Calculated properties

With SevenNet-0 (machine-learned potential), we obtain for Hg4CdS5 (space group R3m) an elastic constant C44 of 7.15 GPa.

With WC, we obtain for NiS (space group Fm-3m) (+0.5% biaxial strain in the (001) plane) a density of states at the Fermi level of 0.653 states/eV per atom and a mean Fermi velocity of 6.928 10⁵ m/s.